1. FE KNbO<sub>3</sub> (tetragonal, P4mm, (001) orientation) between the Co-terminated faces of two CoAl(001) electrodes shorted together, 16 cation planes thick, ending in NbO2 below and KO above, CsCl-type CoAl strained to fit the film, abrupt single-domain model, polarized toward the top interface, reached by spontaneous reversal from the opposite polarity: PBEsol on r²SCAN+rVV10 geometries (remark: not checked against measurements; sensitive to the k-mesh; carriers spilled into the film in r2SCAN+rVV10, so barriers and fields reflect a pinned band edge, not the interface) out-of-plane E-field in the film (negative if depolarizing) -1.6 MV/cm
2. amorphous In-Zn oxide (In:Zn = 2:1), O atom (bonded to 3 In and 1 Zn; 2.87 Å from the defect) (the higher in coupling of 2 such) at interstitial H (charge -1; as H on metal; nearest metals In at 1.8 Å, In at 2.0 Å, Zn at 2.9 Å, Zn at 3.1 Å and In at 3.4 Å): r²SCAN (remark: such values missed their lab check; a learned potential made the glass; usually not the lowest form at this charge) ¹⁷O quadrupolar coupling constant C_Q 2.51 MHz, EFG asymmetry parameter η 0.35
3. 3C-SiC (F-43m), Rh dopant on a Si site, 3C polytype, charge -1, spin 1, about Cs symmetry, nucleus: Rh with 4 C at 2.02 Å, part of the defect and with the most spin: r²SCAN on HSE06 geometries (remark: the ground state is unsure) N↑ − N↓ in the atom's Voronoi cell 0.457 electrons
4. monoclinic HfO<sub>2</sub>(-111) fluorinated to 18.3 F atoms/nm², surface Hf atom (bonded to 4 F and 4 O; 2.2 Å below the adsorbate-free surface's top heavy atom) beside intact adsorbed NH3, coverage 0.76 per nm²: PBEsol ΔSCF on r²SCAN+rVV10 geometries (remark: its lab check passed, but had no case like this; the surface is metastable, as it has a lower form; a bond of the surface opens; less sure for a transition metal in a compound) E<sub>B</sub>(Hf 4f7/2) − E<sub>B</sub>(substrate Hf 4f7/2) 1.02 eV
5. surface reaction CHCCHCHCC_ads → CCCHCHCC_ads + H_ads on single-crystal Rh(100): rev-vdW-DF2 (remark: not checked against measurements) reaction energy for separately adsorbed reactants and products 0.11 eV
6. monoclinic (P21/c) Hf0.5Zr0.5O2 with Zn on 3.12% of the cation sites and compensating vacancies on 1.56% of the O sites, clamped to the polar phase's (111) plane at +2% biaxial strain, in its own lowest orientation, one quasi-random Zr16Hf15ZnO63 cell: GGA-PBEsol (remark: not checked against measurements) ΔE vs. polar Pca21 film -19.1 meV per formula unit
7. interstitial O near the Al<sub>2</sub>SiO<sub>5</sub>/GaN(0001) interface, 5.4 Å into the GaN from interface 2, the N face, (000-1), of GaN against Al2SiO5, bonded to 4 Ga at charge +2, bonded to 3 Ga at charge -2: HSE (remark: one site in one model; this method missed its lab check) spacing of the (q/q−1) and (q+1/q) charge transition levels, U_eff = ε(q/q−1) − ε(q+1/q), at q = -1 -1.45 eV
8. substitutional Cu (Ni site) at the (011) twin boundary of NiSi in the MnP structure, 3.01 solute atoms per nm²: LAK + Landauer transport (remark: the same calculation in r2SCAN missed its lab check on pure metals' clean boundaries; may not be converged) added area-specific resistance vs. the undoped boundary -0.12 fΩ m², specific resistance (resistance × area) 1.77 fΩ m², mean reflection coefficient for electrons 49.7 %, G/A (Landauer) 0.2814 ×10¹⁵ S/m²
9. interstitial H near the interface of HfO2 on Si(001), 0.1 Å into the amorphous HfO2 from interface 2, the lower (001) face of Si against HfO2, bonded to 2 Si at charge +1, bonded to 1 Si at charge -1, Fermi level at the VBM of Si, against H2 molecules: HISS (remark: one site in one model; not checked against measurements) defect formation energy in charge state +1 0.00 eV, defect formation energy in charge state -1 1.31 eV
10. hydroxylated (001) surface of anatase TiO<sub>2</sub> with 4.7 terminal OH groups per nm², C atom (bonded to 3 H and N; one of 4 alike) of intact adsorbed SiMe2(NMe2)2, coverage 0.78 per nm²: r²SCAN on r²SCAN+rVV10 geometries (remark: the real surface's full reconstruction is left out; at best metastable, as a reacted form is lower) initial-state Bader charge of C (no core hole) 0.33 e, QTAIM charge of C in the presence of the core hole, including the hole's charge -0.81 e, gain in QTAIM electron population of the adsorbate due to the core hole (exaggerates the charge transfer) 0.14, range (max − min) of C 1s shifts over like atoms in the initial-state approximation 0.21 eV
11. O interstitial in amorphous In-Ga-O (In:Ga = 2:1), mean over sites: HSE06 + transition-state theory with r²SCAN prefactors (remark: a learned potential made the glass; not checked against measurements; it may sooner change its charge at most sites; a lower hop is often missed) decimal logarithm of the lowest-barrier hop rate per second for the O–O dimer bond shifting to another pair of O, charge 0, at 100 °C -5.2, decimal logarithm of the lowest-barrier hop rate per second for the O–O dimer bond shifting to another pair of O, charge 0, at 250 °C 0.1, decimal logarithm of the lowest-barrier hop rate per second for the O–O dimer bond shifting to another pair of O, charge 0, at 400 °C 3.0
12. β-Ga<sub>2</sub>O<sub>3</sub> (C2/m), Mn dopant on a Ga site, octahedral Ga site, neutral, 4 unpaired electrons, 1e20 defects/cm³, averaged over directions: r²SCAN + T-matrix and Boltzmann transport (remark: this method missed its lab check; leaves out scattering by the defect's spin or reorientation) phonon thermal conductivity at 300 K with the defect's mass mismatch but unchanged force constants 18.6 W/m-K, κ<sub>L</sub> (300 K, defect IFC perturbation only) 17.3 W/m-K
13. Sc/InSe monolayer with one upper-face Se monovacancy (one Sc atom, no substrate): HSE06+rVV10 on r²SCAN+rVV10 geometries (remark: the same calculation in r2SCAN+rVV10 missed its lab check; a lower state that displaces an atom of the sheet isn't counted) binding energy at the most stable site, relative to the free atom (positive = bound) 3.42 eV, ΔE<sub>min</sub> (ref. adatom on pristine sheet) -0.57 eV
14. bromine-doped 2H-MoSe<sub>2</sub> (P63/mmc) at a doping level of 6.7×10²⁰ atoms/cm³ (2.08% Se-site substitution), bulk layered crystal, periodic array of neutral dopants, at the undoped r2SCAN+rVV10 lattice, no spin-orbit coupling: r²SCAN on r²SCAN+rVV10 geometries (remark: the same calculation in HSE06 missed its lab check) rigid-band optical mass m*<sub>opt</sub> along c of the undoped crystal at matched electron density 0.611 m_0, optical effective mass perpendicular to the c axis (undoped host, rigid bands, same electron concentration) 0.715 m_0
15. a-Y<sub>2</sub>O<sub>3</sub>, one H2 molecule: r²SCAN on r²SCAN+rVV10 geometries (remark: not checked against measurements; a learned potential made the glass; for the intact gas, which may also react with the glass; in some cells counted from a lower form of the glass, or a lower path may be missing) median E<sub>a</sub> for permeation (highest transition state on the easiest route through the glass vs. the free gas, n = 5 cells) 1.65 eV, median diffusion barrier over 5 cells (highest point on the lowest-barrier path through the glass, relative to the lowest-energy site) 1.47 eV
16. BN (F-43m), C on B's site next to a vacancy of B, charge +1, spin 3/2, about Cs symmetry, nucleus: N with 1 C at 1.45 Å and 2 B at 1.56 Å, 2.82 Å from the atom with the most spin: r²SCAN on HSE06 geometries (remark: in a test radical the isotropic part was over 25% off the all-electron value) isotropic ¹⁴N hfcc 19.2 MHz, axial part b of the ¹⁴N hyperfine interaction (A∥ = a<sub>iso</sub> + 2b) 7.12 MHz
17. bare Al(111) surface, ordered monolayer of the thiol C12H26S (R-SH → RS* + ½ H2, R = dodecyl), 4.84 molecules per nm², 1 per cell: optB88-vdW on rev-vdW-DF2 geometries (remark: not checked against measurements; noisy by about 0.05 eV) substrate workfunction (WF) before SAM deposition 4.26 eV
18. a-SiOₓ (x = 1.75, Si<sub>40</sub>O<sub>70</sub> model), one He atom, at one cell's lowest site, centred 3.12 Å from the nearest atom of the undisturbed glass, closest contact He to O 3.12 Å, at rest: r²SCAN+rVV10 (remark: the glass is a bond-switching model; a structure isn't fully relaxed) guest harm. vib. freq. (highest, glass fixed) 80 1/cm
19. amorphous SiO2 with 4.1 F per nm², etch step (*O)SiF3 + Cl2(g) → *OCl + SiClF3(g) (Cl2 breaking the last Si-O back bond; once the site has reacted with 2 HF), at a site where one Si atom starts bonded to F at 1.56, F at 1.57, F at 1.57, O at 1.60 Å, 1.45 nm² cell: r²SCAN+rVV10 (remark: one patch of a glass that a learned potential made; one site of one small amorphous model; the surface is metastable, as it has a lower form) Si-Cl separation at the saddle point (bond formed in the reaction) 2.88 Å, O-Cl separation at the saddle point (bond formed in the reaction) 1.90 Å, Cl-Cl distance at the transition state, a bond that the reaction breaks 2.25 Å, r(Si-O) at the TS, bond broken 2.85 Å, lower bound on the imaginary frequency of the transition state 79 1/cm
20. gaseous SnHCl, name: chlorohydridotin: binary-encounter-Bethe (BEB) theory on G0W0 levels//ωB97X-D3(BJ) (remark: not checked against measurements) ⟨σ<sub>ion</sub> v⟩ for Maxwellian electrons at kT_e = 2 eV 4e-16 m³/s, ⟨σ<sub>ion</sub> v⟩ for Maxwellian electrons at kT_e = 3 eV 3e-15 m³/s, ⟨σ<sub>ion</sub> v⟩ for Maxwellian electrons at kT_e = 5 eV 1.7e-14 m³/s, ⟨σ<sub>ion</sub> v⟩ for Maxwellian electrons at kT_e = 10 eV 7.6e-14 m³/s
21. polar orthorhombic (Pca21) HfO2 with Sr on 3.12% of the cation sites, compensating vacancies on 1.56% of the O sites and uncompensated vacancies on 3.12% of the O sites, stress-free, one quasi-random Hf31SrO61 cell, uniform polarization reversal with oxygen crossing the cation planes, through Pbcm: LDA (remark: the same calculation in r2SCAN+rVV10 missed its lab check; real films switch at far lower fields) intrinsic coercive field from the maximum slope of the switching path, forward 18.0 MV/cm, intrinsic switching field from the maximum slope of the energy path, backward 17.2 MV/cm
22. a-MgAl<sub>2</sub>O<sub>4</sub>, one Ne atom, at one cell's bottleneck, in a ring of 5 Al, 1 Mg and 6 O atoms, centred 1.8 Å from the nearest atom of the undisturbed glass, closest contact Ne to Mg 2.08 Å: PBE0-D3(BJ) on r²SCAN+rVV10 geometries (remark: not checked against measurements; a learned potential made the glass) gas permeation barrier, taken as the maximum insertion energy along the easiest path through the glass with respect to the free gas 2.22 eV, energy barrier for diffusion along the easiest path through the glass (highest point minus lowest-energy site) 2.11 eV
23. CH<sub>3</sub>OH* dissociation to CH<sub>3</sub>O* + H* on (CH<sub>3</sub>)<sub>3</sub>CN/Mo(110) with 2.9 (CH<sub>3</sub>)<sub>3</sub>CN species/nm², 1.75 nm² cell: harmonic transition-state theory on RPBE//rev-vdW-DF2 log10 of the backward rate constant in site⁻¹ s⁻¹ at 300 °C and unit coverages -0.2
24. bare Ta(110) surface, ordered monolayer of the phosphonic acid C10H6F17O3P (R-PO(OH)2 → RPO3* + H2, R = 1H,1H,2H,2H-perfluorodecyl), 3.72 molecules per nm², 2 per cell: r²SCAN+rVV10 on rev-vdW-DF2 geometries (remark: this kind of calculation missed its lab check; such changes were mostly too negative) work function difference (coated minus uncoated) -1.19 eV
25. O<sub>2</sub> dissociation (O<sub>2</sub>* → 2 O*) on Ir(111) with 1.9 preadsorbed Cp ligands per nm², 1.61 nm² cell: harmonic transition-state theory on optB88-vdW//rev-vdW-DF2 (remark: the same calculation in rev-vdW-DF2 missed its lab check on clean surfaces' barriers; the layer has a lower arrangement that the search missed; any barrier to entering the layer is left out) log10 γ (reaction probability per gas-phase collision with the surface, no blocking by the layer, 300 °C) 0.0
26. baddeleyite (ZrO<sub>2</sub>), N dopant on an O site, on the O site with 3 Zr neighbours at a mean 2.09 Å, net spin 1 μB at charge 0 and 0 μB at charge -1, in a metastable form at charge -1: DD-r²SCAN (remark: one charge is never the lowest (negative U); the host also self-traps holes; such barriers missed their lab check, and real ones can be far lower) Marcus-theory energy barrier to hole capture, initial charge -1 0.36 eV
27. HfF<sub>4</sub>(100), ligand transfer F* + AlCl3 → Cl* + AlFCl2, which hands Cl to a top Hf atom (originally bonded to 6 F), 1.52 nm² cell: rev-vdW-DF2//r²SCAN+rVV10 (remark: not checked against measurements) lowest bound-state energy found, referenced to the separated reactants -1.69 eV, ΔE<sub>rxn</sub> from the most strongly bound state found to the separated products 1.70 eV
28. Al<sub>2</sub>O<sub>3</sub> film on the In-terminated InP(001) substrate, O atom (bonded to 2 Al at 1.80 to 1.81 Å and 1 In at 2.25 Å; 2.3 Å from the defect's centre; 1.1 Å into the amorphous Al2O3 from the interface) at an In dangling bond (backed by two P and one O) (charge +1; 0.6 Å into the InP from the interface) in a stack: r²SCAN ΔSCF on HSE06 geometries (remark: atoms' shifts narrowly missed their lab check; one small model of the interface; the defect has rebonded away from its first site) O 1s chemical shift from the average binding energy in the bulk-like region of the amorphous Al<sub>2</sub>O<sub>3</sub> in the absence of the defect -0.17 eV
29. H<sub>2</sub>* → 2 H* on Al-terminated Al<sub>3</sub>Ta(110) with 10.0 C atoms per nm² preadsorbed, 1.4 nm² cell: harmonic transition-state theory on r²SCAN+rVV10//rev-vdW-DF2 (remark: the same calculation in rev-vdW-DF2 missed its lab check on clean surfaces' barriers; the surface itself rearranges; the layer rearranges into a lower form than its reference; counts from the reactant's rearranged layer; may include a further rebuilding of the surface; the products may have a lower form, or attract; a lower path may have been missed) log10 of the backward rate constant in site⁻¹ s⁻¹ at 300 °C and unit coverages 2.1
30. 2H-AlN, complex formed by a Zn dopant on an Al site and a Zr dopant on an Al site, charge -1, spin 1/2, about Cs symmetry, nucleus: Al with 4 N at 1.84 to 1.90 Å, 3.26 Å from the atom with the most spin, mean of 2 alike: PBEsol on HSE06 geometries (remark: the sign means little, as η is near 1) ²⁷Al nuclear quadrupole coupling constant (NQCC) 2.74 MHz
31. transition state for diffusion of N into the Al-terminated γ-TiAl(110) surface, indices of the four-atom cell, the most weakly bound atom of an adsorbed layer of 4.4 N atoms/nm² (3 per cell), with the others left on the surface, between its most stable site on the surface and that up to 2.15 Å deep: rev-vdW-DF2 maximum displacement of a substrate atom due to all N atoms in the supercell 0.57 Å, N-induced host strain energy (supercell total for all N atoms) 1.47 eV
32. bare GaN (10-10) substrate, surface Ga atom (bonded to 3 N, and to F of the adsorbate; 0.2 Å above the adsorbate-free surface's top heavy atom; one of 3 alike) beside reacted NF3 (split into N2 (with N from the slab, on Ga) and 3 × F (on Ga)), coverage 1.01 per nm²: HSE06 ΔSCF on r²SCAN+rVV10 geometries (remark: its lab check passed, but had no case like this; its calibration, in a metal, may not carry over; other products may be lower) E<sub>B</sub>(Ga 2p3/2) (adsorbate-free surface E<sub>vac</sub> = 0, calibrated to one experimental line) 1122.43 eV